Calculated properties

At the r2SCAN ΔSCF on r2SCAN+rVV10 geometries level, a surface O atom (bonded to H and Zn, and to Sn of the adsorbate; donating an H bond to O; 0.6 Å above the adsorbate-free surface's top heavy atom) beside the adsorbed product of the step O-H* + Sn(tBu)(NMe2)3 → O-Sn(tBu)(NMe2)2* + HNMe2 on hydroxylated wurtzite ZnO(0001) (5.6 bridging OH/nm²) (surface coverage 0.92 nm⁻²) (remark: its lab check passed, but had no case like this; the slab has an unscreened polarization field; the product may have lower forms) shows a core-hole screening contribution to the O 1s BE shift relative to the substrate signal of 0.84 eV.